Computed values

DFT (PBEsol) gives the band of the bend of OH bonded to Sn (mixed with the Si-O stretch of OH bonded to Si; motion of the slab's own bonds; the higher in wavenumber of 2 such; one mode per cell) at the reacting site before the step Sn-O-H* + HfCl4 → Sn-O-HfCl3* + HCl (earlier: SnCl4 binds at O-H and loses Cl as HCl, then H2O replaces the grafted group's Cl with OH, releasing HCl (three times)) on (101)-oriented alpha-cristobalite SiO2 with 4.9 Q3 Si-OH surface sites per nm² (lateral cell size 1.6 nm²) (remark: not checked against measurements) an infrared intensity (per cell, field normal to the surface) of 13 km/mol. G0W0@ωB97X-D3(BJ)//ωB97X-D3(BJ) predicts that gaseous MoPhCl5 (name: pentachloro(phenyl)molybdenum) (remark: not checked against measurements) has a binding energy of occupied level 19 (counted from the highest, with levels of like energy grouped) of 20.0 eV, a binding energy of occupied level 20 (counted from the highest, with levels of like energy grouped) of 23.9 eV, a binding energy of occupied level 21 (counted from the highest, with levels of like energy grouped) of 24.6 eV, a binding energy of occupied level 22 (counted from the highest, with levels of like energy grouped) of 24.9 eV, a binding energy of occupied level 23 (counted from the highest, with levels of like energy grouped) of 25.4 eV and a binding energy of occupied level 24 (counted from the highest, with levels of like energy grouped) of 26.8 eV. HSE06 on r2SCAN geometries gives a Zn atom (bonded to 5 O; to 4 O without the defect; 3.83 Å from the defect) at an O vacancy holding one H (charge -1; as H on metal; the missing O was bonded to 3 Ga; nearest metals Ga at 1.8 Å, Ga at 1.8 Å, Ga at 2.5 Å, Ga at 3.4 Å and Ga at 3.7 Å) in a-Ga-Zn-O (cation ratio Ga:Zn = 5:1) (remark: such values missed their lab check; a learned potential made the glass; metals trap two of the electrons) a quadrupole coupling C_Q of ⁶⁷Zn of 18.3 MHz. harmonic transition-state theory on rev-vdW-DF2 predicts that the elementary step HfF2* + H* → HfF* + HF* on HfSi(210) with Si termination (b < c < a setting) (remark: this method missed its lab check on barriers) has a log10 of the forward rate constant in s⁻¹ (200 °C, per site at unit coverages) of -12.9, a log10 of the forward rate constant in s⁻¹ (300 °C, per site at unit coverages) of -8.1, a log10 of the forward rate constant in s⁻¹ (400 °C, per site at unit coverages) of -4.8 and a log10 of the backward rate constant in s⁻¹ (300 °C, per site at unit coverages) of 11.1.